First-principles data

[PBE0-D3(BJ)] gaseous In(OH)3: molecular dipole = 0.00 D, energy of the highest occupied molecular orbital = -8.75 eV, calculated HOMO-LUMO separation = 6.69 eV, zero-point vibrational energy = 103.3 kJ mol⁻¹, S° at T = 298 K = 336 J/(mol K), harmonic ν̃ of the most intense IR band = 276 cm-1
[PBE0-D3(BJ)] gaseous [Hf(NCO)4]2: molecular dipole = 0.05 D, energy of the highest occupied molecular orbital = -9.01 eV, calculated HOMO-LUMO separation = 6.29 eV, zero-point vibrational energy = 283.9 kJ mol⁻¹, S° at T = 298 K = 841 J/(mol K), harmonic ν̃ of the most intense IR band = 2339 cm-1
[PBE0-D3(BJ)] gaseous Ru(Me-amd)2(CO)2, Me-amd: N,N'-dimethylacetamidinate: magnitude of the electric dipole moment, μ = 4.41 D, HOMO level = -5.48 eV, calculated HOMO/LUMO gap, ΔE(H-L) = 5.08 eV, ZPE = 737.0 kJ mol⁻¹, standard-state entropy at 298 K = 647 J/(mol K)
[scalar-relativistic r²SCAN] isolated neutral Sc–Sn atom pair, lowest electronic state located, positive if the negative end points away from Sn: dipole at 2 Å internuclear separation = -3.44 D, dipole at 2.2 Å internuclear separation = -4.48 D, dipole at 2.4 Å internuclear separation = -3.32 D
[ωB97M-V without VV10//ωB97X-D3(BJ)] gaseous Si(OEt)3, name: triethoxosilicon: μ_tot = 0.24 D
[ωB97M-V without VV10//ωB97X-D3(BJ)] gaseous NbO(OH)2, name: dihydroxooxoniobium: μ_tot = 1.35 D
[PBE0-D3(BJ)] gaseous GaMe2I: molecular dipole = 2.90 D, energy of the highest occupied molecular orbital = -7.10 eV, calculated HOMO-LUMO separation = 5.97 eV, zero-point vibrational energy = 189.7 kJ mol⁻¹, S° at T = 298 K = 374 J/(mol K), harmonic ν̃ of the most intense IR band = 784 cm-1
[scalar-relativistic r²SCAN] isolated neutral Rb–Bi atom pair, lowest electronic state located, positive if the negative end points away from Bi: dipole at 2.4 Å internuclear separation = -6.94 D, dipole at 2.6 Å internuclear separation = -7.97 D, dipole at 2.8 Å internuclear separation = -8.77 D, dipole at 3 Å internuclear separation = -8.10 D